With HSE06 (partly with r2SCAN force constants) + T-matrix, we obtain for substitutional manganese (MnSi) in Si-I (q = +1, 2 unpaired spins) (remark: not checked against measurements; leaves out scattering by the defect's spin or reorientation; from a small supercell, whose images affect the defect strongly) a lowest phonon scattering resonance frequency (sharp or broad) from phase-shift analysis of 2.5 THz.